First-principles data

Q: What does HSE06 on r²SCAN geometries give for an O atom (bonded to 1 In, 1 Ga and 2 Zn; 3.27 Å from the defect) at an O vacancy (charge +2; the missing O was bonded to 2 In and 1 Ga; nearest metals In at 2.5 Å, Ga at 3.0 Å, In at 3.0 Å, Zn at 3.1 Å and In at 3.3 Å) in InGaZnO4 in a low-density amorphous state at 5.53 g/cm³ (remark: such values missed their lab check; a learned potential made the glass)?
A: The quadrupole coupling C_Q of ¹⁷O is 2.71 MHz.